Within ωB97X-D3(BJ), the product complex of the gas-phase ligand exchange SiH2Cl2 + Al(N(CH3)2)3 → SiH2ClN(CH3)2 + Al(N(CH3)2)2Cl (singlet) is found to have a Si-Cl internuclear distance for the bond broken in going from reactants to products of 4.48 Å, a bond order (Mayer) of the Si–Cl bond broken on going from reactants to products of 0.00, an Al-N internuclear distance for the bond broken in going from reactants to products of 1.97 Å, a bond order (Mayer) of the Al–N bond broken on going from reactants to products of 0.63, a Si-N internuclear distance for the bond formed in going from reactants to products of 1.85 Å and a bond order (Mayer) of the Si–N bond formed on going from reactants to products of 0.79.

Within HSE06 ΔSCF on r2SCAN geometries, Y on In's site in bixbyite In2O3 [Ia-3] (charge 0, on the In site with 6 O at 2.13 to 2.23 Å, atom: O with 3 In at 2.16 to 2.24 Å and 1 Y at 2.20 Å, 2.2 Å from the defect) (remark: such values missed their lab check) is found to have an EB(O 1s) − EB(O 1s, perfect crystal) of -0.09 eV.

Within r2SCAN meta-GGA, an O atom (bonded to 3 Zn; to 4 Zn without the defect; 2.75 Å from the defect) at an O vacancy (charge +2; the missing O was bonded to 1 In, 1 Ga and 2 Zn; nearest metals Ga at 2.0 Å, Zn at 2.1 Å, Zn at 2.6 Å, In at 2.7 Å and Zn at 3.2 Å) in amorphous oxide with a metal composition of In:Ga:Zn = 1:1:4 (remark: not checked against measurements; a learned potential made the glass; includes a lasting rearrangement of the glass; without the cell's charged background, about 0.2 eV higher per unit of positive charge; with the core hole its sign may differ) is found to have an initial-state O 1s binding energy relative to the average for oxygen in the defect-free film of 0.02 eV and an O 1s binding energy shift in the initial-state approximation, relative to the same atom without the defect of 0.52 eV.

Within DFT (PBEsol), the band of the umbrella of CH3 bonded to N (4 modes per cell) at the reacting site after the step Hf(NEtMe)4 → Hf(NEtMe)3* + NEtMe* on p(2×2) buckled-dimer reconstruction of clean Si(100) (1.2 nm² cell) (remark: not checked against measurements; the product may have lower forms) is found to have an IR band intensity per simulation cell (electric field along the surface normal) of 2.3 km/mol.

Within RPBE ΔSCF on r2SCAN+rVV10 geometries, a Cl atom (in ClH2Si; bonded to Si, and to Ni of the surface) of reacted SiH2Cl2 (split into ClH2Si (on Ni and Si) and Cl (on Si)) on bare Pnma-NiSi(010) (shortest cell edge along b) (coverage 0.89 per nm²) (remark: not checked against measurements; the thin slab distorts; the surface is metastable, as it has a lower form; other products may be lower) is found to have a Cl 2p3/2 BE shift (after adding the work function of the surface without adsorbates, reference: Cl attached to Si in SiH2Cl2 vapor) of -2.39 eV.

water attack facilitated by H3PO4(aq) on the SiN_x model cluster SiH(OH)2-NHSiH3 with rupture of the Si–N bond (3 further explicit waters, etchant at 1 mol/L, associative path) was studied in r2SCAN-D4/SMD//B3LYP-D4 (remark: this method missed its lab check; ωB97M-V's Si-N barriers are far below those from measured etch rates), where its free energy of activation ΔG_act (25 °C, max. rise from reactants or any prior minimum) equals 39.9 kJ mol⁻¹ and its log₁₀(k_TST/s⁻¹) per bond (25 °C, [etchant] = 1 M) equals 5.8.

Within r2SCAN meta-GGA, Co diffusing interstitially in TiSi2 (titanium disilicide) [Fddd] (axes a < b < c) is found to have a m_Co at the TS of 1.15 μB, a relaxation volume ΔV_rel at the transition state of 17.3 Å^3, a d_min(Co-Si) at the TS of 2.12 Å and a d_min(Co-Ti) at the TS of 2.35 Å.

an O vacancy near the interface of SiO2 on the ±c polar faces of 4H-SiC (0.9 Å into the amorphous SiO2 from interface 1, the Si face, (0001), of 4H-SiC against SiO2) was studied in HSE06 hybrid DFT (remark: one site in one model; this method missed its lab check), where its (+2/0) charge transition level above the VBM of 4H-SiC equals 0.35 eV.

Within r2SCAN meta-GGA, an In atom (bonded to 5 O; 3.73 Å from the defect) at an O vacancy (charge 0; the missing O was bonded to 2 Ga and 1 Zn; nearest metals Ga at 1.5 Å, Ga at 1.6 Å, Zn at 2.1 Å, Zn at 3.4 Å and Ga at 3.5 Å) in amorphous In-Ga-Zn oxide (In:Ga:Zn = 1:2:1) (remark: such values missed their lab check, which had only other elements; a learned potential made the glass) is found to have a ¹¹⁵In quadrupolar coupling constant C_Q of 233 MHz and an electric field gradient asymmetry parameter of 0.41.

gaseous InMe3(NCMe)⁺ (doublet, cation of: (acetonitrile)trimethylindium) was studied in ωB97X-D3(BJ), where its widest C–In–N angle equals 99 deg.

An ordered monolayer of the phosphonic acid C10H6F17O3P (R-PO(OH)2 → RPO3* + H2, R = 1H,1H,2H,2H-perfluorodecyl) on clean Cu(111) single-crystal surface (3.64 molecules per nm², 2 per cell) was studied in rev-vdW-DF2, where its N_gauche in the tails equals 0 per cell, its average number of bonds anchoring the adsorbate to the surface equals 6 per molecule and its avg. bond length, adsorbate O to substrate Cu equals 2.18 Å.

Within LC-ωPBE-D3(BJ)/SMD//B3LYP-D4, the aqueous oxidation of the Si-H bond of Si(OSiH3)3-H (a cluster model of silicon's native oxide) by H2O2 with H3O⁺ (3 further explicit waters, etchant at 1 mol/L, its parts already together, an alternative to the lowest path found, one-step oxidation) (remark: this method missed its lab check) is found to have a free energy of activation ΔG_act (25 °C, max. rise from reactants or any prior minimum) of 149.4 kJ mol⁻¹.

The reaction [C5H7O2]* + Ru(tmm)(CO)3 → [C5H7O2]Ru(tmm)(CO)2* + CO (Ru(tmm)(CO)3 = tricarbonyl(trimethylenemethane)ruthenium) at a full inhibitor layer of acetylacetone (enol) (bound by Hacac + OH* → C5H7O2* + H2O; 3.0 per nm²), less one molecule per cell, on hydroxylated m-ZrO2(-111), bridging OH coverage 4.5 nm⁻² (1.33 nm² cell) was studied in ωB97M-V//r2SCAN+rVV10 (remark: not checked against measurements; the reference layer relaxed to a lower form), where its reaction energy with the products still adsorbed, referenced to the separated reactants equals 1.06 eV and its reaction energy from the separated reactants to the separated products equals 0.86 eV.

The reaction O-[C3H9Si]* + MoCp2H2 → O-MoH(C5H5)2* + [C3H9Si]H (MoCp2H2 = bis(cyclopentadienyl)dihydridomolybdenum) at a full inhibitor layer of (dimethylamino)trimethylsilane (bound by SiMe3(NMe2) + H* → SiC3H9* + C2H7N; 2.8 per nm²) on a-SiO2 with an OH site density of 4.1 sites/nm² (1.45 nm² cell, gas at 10 Pa) was studied in transition-state theory on optB88-vdW//r2SCAN+rVV10 (remark: not checked against measurements; a spectator ligand has slipped on or left its metal; one patch of a glass that a learned potential made; the slab has a lower form; with estimated vibrations), where its lg(r_net / s⁻¹) per site, competing pathways excluded, T = 150 °C equals -32.6, its lg(r_net / s⁻¹) per site, competing pathways excluded, T = 250 °C equals -26.4 and its lg(r_net / s⁻¹) per site, competing pathways excluded, T = 350 °C equals -22.2.

The band of the umbrella of CH3 bonded to N (3 modes per cell) at the reacting site after the step N-H* + Hf(NEtMe)4 → N-Hf(NEtMe)3* + HNEtMe on β-Si3N4(0001) covered with NH2 (6.0 nm⁻²) and NH (6.0 nm⁻²) (1.5 nm² cell) was studied in r2SCAN+rVV10 (remark: such values missed their lab check in r2SCAN+rVV10; the product may have lower forms), where its intensity-weighted band center in the harmonic approximation equals 1432 cm-1.

Within TASK, an O vacancy near the interface of amorphous HfO2 on monolayer WS2 (3.2 Å into the amorphous HfO2 from interface 1, at a site bonded to 3 Hf) (remark: one site in one model; a lower structure may be missing; the same calculation in HSE06 missed its lab check) is found to have an ε(+2/+1) − E_VBM (monolayer WS2) of 1.67 eV.